Within SevenNet-l3i5 (machine-learned potential), Mo2WReO12 [I4mm] is found to have a max. Γ phonon freq. (computed cell) of 928.0 cm-1 and an energy of mixing ΔE_mix (reference states: WMoO6 and ReMoO6, both in space group P4mm) of -2.340 meV atom⁻¹.